Computed values

- Cu4SbAs (space group P4mm), Ge substituting for As, 1 in 4: optB88-vdW N(E) within ~0.4 eV of EF 0.312 states/eV per atom
- Fe5Mn(100) slab (space group P2/m), 9.6 Å film: DFT (r2SCAN) (remark: doubtful) E_vac − EF 3.83 eV
- Pb3SSeTe (space group P3m1), Al_Pb center (next to 3 S and 3 Te), 1 in 12: DFT-PBE (remark: doubtful) total spin moment ms of the cell 0.331 μB, maximum local spin moment 0.036 μB
- KZn2Ga2 (space group P4/nmm), (100) surface, 8.9 Å film: DFT-PBE N(E) within ~0.2 eV of EF 0.522 states/eV per atom
- Sn2Ge2SeTe3 (space group Pm), 2D sheet, 2 layers: rev-vdW-DF2 (remark: doubtful) cleavage energy Ecl 0.43 J m-2
- Al4Ag3 (space group I4/mmm), Au_Ag center (next to 12 Ag), 6.67% Au: DFT-PBEsol N(E) within ~0.4 eV of EF 0.304 states/eV per atom
- CoNi2Al3 (space group Cmmm), (100) surface, 4.0 Å film: DFT-PBEsol E_vac − EF 4.79 eV
- VMoS2Te2 (space group P-6m2), Cl_S center, 25% Cl: AM05 N(E) within ~0.4 eV of EF 0.678 states/eV per atom, spin polarisation of the electronic states near the Fermi level -9.82 %, total spin moment ms of the cell 2.446 μB, maximum local spin moment 0.722 μB